* CuSCN [P63mc], (21-30) surface, ending in CuSCN over CuSCN: r2SCAN meta-GGA outward relaxation of surface Cu atoms relative to the slab center -0.76 Å, outward relaxation of surface C atoms relative to the slab center -0.17 Å, outward relaxation of surface N atoms relative to the slab center -0.37 Å, outward relaxation of surface S atoms relative to the slab center 0.17 Å
* KN3H8(100) [#20], top layer half a layer of K, then 2 H: r2SCAN+rVV10 outward relaxation of surface K atoms relative to the slab center -0.30 Å